DFT results

* reaction Co(iPr-dad)2* → Co(CH3CH(CH3)NCHCNCH(CH3)CH3)(iPr-dad)* + H* on Co/Si-terminated CoSi(100) precovered with 5.1 Cl per nm², 1.56 nm² cell, iPr-dad: 1,4-diisopropyl-1,4-diazabutadiene: r2SCAN+rVV10//rev-vdW-DF2 (remark: the same calculation in rev-vdW-DF2 missed its lab check on clean surfaces' barriers; the energy of spin polarization is rev-vdW-DF2's; the barrier may be far too high, as the path may not begin at the reactant's lowest pose; the slab's lower magnetic state isn't used) reaction barrier measured from the adsorbed reactant 0.72 eV
* second intermediate in the aqueous oxidation of the Si-Ge bond of SiH2(OH)-GeH3 (a cluster model of SiGe) by H2O2 with F⁻, 3 further explicit waters, etchant at 1 mol/L, its parts already together, multistep oxidation; at this point: adduct: B3LYP-D4/C-PCM Si–Ge distance to the leaving group 2.391 Å
* monoclinic HfO$_2$(001) film on an amorphous SiO$_2$ substrate, interstitial H (charge -1; 0.5 Å into the amorphous SiO2 from the interface; nearest its centre are H at 0.0 Å, Si at 1.5 Å and Hf at 2.1 Å) in a stack: PBEsol on HSE06 geometries (remark: atoms' shifts narrowly missed their lab check; one small model of the interface) initial-state Si 2p XPS shift produced by the defect at a single atomic site 1.5 Å from its center -0.69 eV, initial-state Hf 4f XPS shift produced by the defect at a single atomic site 2.1 Å from its center -0.88 eV, initial-state O 1s XPS shift produced by the defect at a single atomic site 2.2 Å from its center -1.57 eV, initial-state O 1s XPS shift produced by the defect at a single atomic site 2.3 Å from its center -1.08 eV, initial-state O 1s XPS shift produced by the defect at a single atomic site 2.4 Å from its center -0.25 eV, initial-state ΔBE(O 1s) due to the defect (single atom, lower ΔBE of 2 site types 2.6 Å from defect center) -0.43 eV
* BCl$_3$ adsorbate on a GaN(10-10) slab whose top Ga each carry one F and whose top N each carry one H, coverage 1.01 per nm², reacted: split into BFCl2 (with F from the surface, unbound) and Cl (on Ga), 1 B-Cl bond opened: rev-vdW-DF2//r2SCAN+rVV10 (remark: not checked against measurements; other products may be lower) reactive chemisorption energy, gas-phase reference (negative = exothermic) -1.24 eV
* interstitial H in amorphous In-Ga-Zn oxide (In:Ga:Zn = 5:1:3), 168-atom sample no. 5: HISS + transition-state theory with r2SCAN prefactors (remark: a learned potential made the glass; the activation energy is too high, to judge by measurements) log10 diffusion coefficient (cm²/s) of the defect with charge +1 at T = 100 °C -22.5, log10 diffusion coefficient (cm²/s) of the defect with charge +1 at T = 200 °C -17.7
* scission of the boron–oxygen bond of B(OH)F-OSi(OH)$_3$, a cluster model of borosilicate glass, by HF plus HCl in water, associative route in 1 M pre-associated etchant with 3 extra explicit solvent waters: ωB97M-V/C-PCM//B3LYP-D4 (remark: this method missed its lab check) Gibbs free energy of the reactant complex relative to the separated reactants at 25 °C 21.5 kJ mol⁻¹, G$_{rel}$ of the B–F bond-forming, H-transfer transition state TS1 (25 °C, zero at separated reactants) 31.5 kJ mol⁻¹, ΔG of the first intermediate (adduct) vs. separated reactants at 25 °C 4.6 kJ mol⁻¹, Gibbs energy ΔG of the 2nd intermediate (addition complex) relative to the infinitely separated reactants at 25 °C 2.3 kJ mol⁻¹, G(product complex) − G(separated reactants) at 25 °C 2.6 kJ mol⁻¹
* a-In–Ga–Zn–O with cation ratio In:Ga:Zn = 1:2:1, Ga atom (bonded to 4 O; to 5 O without the defect; 3.20 Å from the defect) at interstitial H (charge -1; as a hydroxyl; nearest metals In at 2.6 Å, In at 2.6 Å, Ga at 2.7 Å, Ga at 2.8 Å and Ga at 3.0 Å): LAK on r2SCAN geometries (remark: such values missed their lab check; a learned potential made the glass; metals trap two of the electrons, and in HSE06 such forms are almost never as stable as charge +1; includes a lasting rearrangement of the glass) ⁷¹Ga quadrupolar coupling constant C_Q 9.9 MHz
* BH$_2$ adsorbed on B-precovered Ru(0001) with 23.6 B atoms per nm², 1.02 nm² surface supercell: rev-vdW-DF2 (remark: the layer has a lower arrangement that the search missed; the search may have missed a lower arrangement of the layer) Bader charge on the adsorbate (net) 0.24 e, adsorption-induced work function change 0.19 eV, maximum harmonic vibrational wavenumber of the adsorbate 2545 cm^-1
* oxidative attack of H2O2 on the Al–N bond of the AlCl2(H2O)–NH2 cluster model of AlN in water, 1 M etchant, +3 explicit H2O, multi-step oxidation: ωB97M-V/SMD//B3LYP-D4 (remark: this method missed its lab check; probably too high, as this functional overestimates saddles with a long O-O bond; includes the metal's uptake of water; the metal may hold too few waters) electronic energy of the second transition state relative to the separated reactants (N-O forms, Al-N breaks, O-O breaks and 2 H transfers) 103.9 kJ/mol
* GaAl3P4 (P-43m), Re on Ga's site, an ordered alloy: hybrid DFT (HSE06) (remark: spin-orbit coupling matters here, and is left out; less sure for a partly filled d or f shell) E(+/0) - E$_{VBM}$ 0.86 eV, donor ionization energy (+/0) 1.44 eV, acceptor ionization energy (0/-) 2.13 eV, E$_{CBM}$ - E(0/-) 0.18 eV
* Si$_{0.5}$Ge$_{0.5}$(100)(2×1) surface with one chlorine atom bonded to each end of every dimer, C atom (bonded to 2 C and N) of intact adsorbed aniline, θ = 0.82 nm⁻²: r2SCAN ΔSCF on r2SCAN+rVV10 geometries (remark: not checked against measurements; one random arrangement of the alloy) C 1s CLS (ref. C bonded to N and 2 C in gaseous aniline) 0.13 eV, initial-state part of the C 1s shift (relative to C bonded to N and 2 C in gaseous aniline) 1.71 eV, final-state (screening) part of the C 1s shift (relative to C bonded to N and 2 C in gaseous aniline) -1.58 eV
* parallel two-layer stack with ZrS$_2$ (AbC) below and MgCl$_2$ (AbC) above, sites labeled bottom to top, uppercase for anions and lowercase for cations, strained to the same lattice parameter: DFT (LDA) (remark: not checked against measurements) VBM energy with the top-side vacuum level set to zero -6.340 eV, conduction band edge with respect to the vacuum level above the slab -5.455 eV
* argon at the Mo(110)//bcc Ta(110) coincidence interphase boundary, most open Mo lattice site, one substitutional solute per 0.63 nm² of interface, 9:8 surface-cell coincidence, 19.5° rotation between lattices, Ta strain 1.1% / 1.1%: DFT (r2SCAN) (remark: not checked against measurements; an idealized interface, with no sites tried inside the Ta; an atom of the conductor has entered the other material) E$_{seg}$ vs. substitutional solute in bulk Mo (E$_{seg}$ < 0: segregation favored) -1.36 eV
* hydroxyl-covered m-HfO$_2$(-111) with terminal OH at 2.3/nm², bridging OH at 2.3/nm² and H$_2$O at 2.3/nm², surface Hf atom (bonded to 6 O, and to O of the adsorbate; 1.9 Å below the adsorbate-free surface's top heavy atom) beside reacted acetylacetone (enol) (split into C5H7O2 (on Hf) and H (on O)), θ = 0.76 nm⁻²: HSE06 ΔSCF on r2SCAN+rVV10 geometries (remark: its lab check passed, but had no case like this; its calibration, in a metal, may not carry over; other products may be lower; less sure for a transition metal in a compound) Hf 4f7/2 BE (vs. E$_{vac}$ of the adsorbate-free surface, one-point calibration to experiment) 21.15 eV
* [Ti(C$_2$H$_5$NO$_2$)(OH)(H$_2$O)$_4$]2+ (solvent: water), octahedral, doublet, ligand bound by 1 carboxyl O, protonated at amine N; ligand, in any protonation state: glycinate: ωB97M-V/SMD//B3LYP-D4 with no outer waters IAO-derived charge on the titanium atom 1.39 e, glycinate ligand IAO charge 0.36 e, IAO partial charge of the OH ligand -0.38 e, average IAO charge per water ligand 0.16 e, highest IAO charge on any H atom 0.441 e, Ti atomic spin density 1.00
* bare Mo(110), C atom (bonded to 2 H, C and P) of intact adsorbed BuPO3H2, coverage 0.65 per nm²: PBEsol ΔSCF on r2SCAN+rVV10 geometries (remark: its lab check passed, but had no case like this; a charge-transfer final state, so the main line may lie higher) C 1s binding energy (referenced to the Fermi level, calibrated to one measured line) 286.06 eV